We ran PBEsol on r²SCAN geometries on the hexagonal stacking band of 4 layers on (111) in cubic gallium phosphide (GaP) (space group F4̄3m) (upper and lower faces combined) and found that its change in electron potential energy across the fault in the direction of the cation face is -0.021 eV.